Task: estimate the HSE06-D3(BJ)//r²SCAN+rVV10 result for the reaction O-H* + MoCp2H2 → O-MoH(C5H5)2* + H2 (MoCp2H2 = bis(cyclopentadienyl)dihydridomolybdenum) on a-HfO2 with an OH site density of 6.7 sites/nm² (1.19 nm² cell) (remark: not checked against measurements; one patch of a glass that a learned potential made).
Answer: reaction energy (from the separated reactants to the adsorbed products) -0.17 eV, reaction energy (from the separated reactants to the separated products) -0.10 eV, reaction energy (from the separated reactants to the separated products, with the surface annealed) -0.26 eV and desorption energy of the gaseous product 0.07 eV

Task: estimate the transition-state theory on r²SCAN+rVV10 result for HfCl4 adsorbed on a full inhibitor layer of 1-octanethiol (bound by OctSH → C8H17S* + ½ H2; 5.7 per nm²) on clean (0001) surface of ruthenium (1.57 nm² cell, gas at 10 Pa) (remark: not checked against measurements; with estimated vibrations).
Answer: log10 of the equilibrium fractional coverage by the intact molecule, ignoring reactions (250 °C) -10.6

Q: What does RPBE//r²SCAN+rVV10 give for the reaction MoO2(acac)2 → MoO2(acac)* + acac* (MoO2(acac)2 = bis(acetylacetonato)dioxomolybdenum) on clean (111) surface of copper (1.48 nm² cell) (remark: not checked against measurements)?
A: The reaction energy (from the separated reactants to the adsorbed products, with the surface annealed) is 1.93 eV.

Task: estimate the r²SCAN+rVV10 result for Co(CO)3(NO) adsorbed on a full inhibitor layer of (dimethylamino)trimethylsilane (bound by SiMe3(NMe2) + H* → SiC3H9* + C2H7N; 0.7 per nm²) on methylated amorphous SiO2 (a model of SiOCH), with 2.8 Si-CH3 and 1.4 OH per nm² (1.45 nm² cell) (remark: one patch of a glass that a learned potential made; the slab may have a lower form).
Answer: shortest distance from the molecule's O to the surface's O 2.82 Å, height of the precursor's Co above the undisturbed layer's top heavy atom -2.8 Å and net Bader charge of the adsorbed molecule -0.01 e

Q: What does transition-state theory on rev-vdW-DF2//r²SCAN+rVV10 give for the reaction GaMe3 → GaMe2* + Me* (GaMe3 = trimethylgallium) at a full inhibitor layer of butanethiol (bound by BuSH → C4H9S* + ½ H2; 5.6 per nm²) on TiN (100), bare (1.78 nm² cell, gas at 10 Pa) (remark: not checked against measurements; from a constrained structure, not a true saddle; its electronic state is in doubt; the final products' energy is unknown; the inhibitors move aside, over an unknown barrier; the reference layer relaxed to a lower form; with estimated vibrations)?
A: The log10 of the net rate per site in s⁻¹, ignoring competing reactions (150 °C) is -42.4, the log10 of the net rate per site in s⁻¹, ignoring competing reactions (250 °C) is -34.5 and the log10 of the net rate per site in s⁻¹, ignoring competing reactions (350 °C) is -29.2.

Q: What does rev-vdW-DF2//r²SCAN+rVV10 give for tetrakis(dimethylamido)zirconium adsorbed on a full inhibitor layer of butanethiol (bound by BuSH → C4H9S* + ½ H2; 6.1 per nm²) on clean (110) surface of tungsten (1.48 nm² cell) (remark: not checked against measurements)?
A: The molecular adsorption energy (negative if bound) is -0.43 eV.

Task: estimate the transition-state theory on r²SCAN+rVV10 result for the reaction MoO2Cl2 → MoO2Cl2* (between the inhibitors) at a full inhibitor layer of (dimethylamino)dimethyl(octyl)silane (bound by SiMe2(nOct)(NMe2) → SiC12H28N* + ½ H2; 2.6 per nm²), less one molecule per cell, on clean (110) surface of molybdenum (1.54 nm² cell, gas at 10 Pa) (remark: not checked against measurements; from a constrained structure, not a true saddle; the adsorbed precursor is ionized, so this holds only at about one per cell; the top may be a constrained point on the way into the layer; with estimated vibrations).
Answer: log10 of the prefactor of the reaction from the adsorbed state in s⁻¹ (400 °C) 12.2